RPA@PBEsol predicts that FeCo5 (P-62m) (remark: doubtful: it includes the strain energy of another functional's geometry) has an enthalpy of formation of 0.0 eV per atom.
r2SCAN meta-GGA predicts that CaCu2Al3 (P6/mmm) has an enthalpy of formation of -0.4 eV per atom.
PBEsol+SOC gives Cs2PdBr3Cl (Amm2) (remark: doubtful: it includes the strain energy of another functional's geometry) an enthalpy of formation of -1.4 eV per atom.
vdW-DF2 gives TiRuRhGe (F-43m) an enthalpy of formation of -0.5 eV per atom.
HSE06 hybrid DFT gives TiNi₂Si₂ (I4/mmm) an enthalpy of formation of -0.7 eV per atom.
DFT (PBEsol) predicts that γ-magnesium hydride (initial space group Pca2_1) has an enthalpy of formation of -0.2 eV per atom. As measured, MgH2 (rutile-type, P42/mnm) has a formation enthalpy of -75 kJ/mol (from dissociation enthalpy, standard pressure).
DFT (PBEsol) predicts that Hf₃TaPd₂Sb₆ (Fmm2) has an enthalpy of formation of -0.4 eV per atom.
DFT-LDA predicts that PdCd₂ (P-3m1) has an enthalpy of formation of -0.2 eV per atom.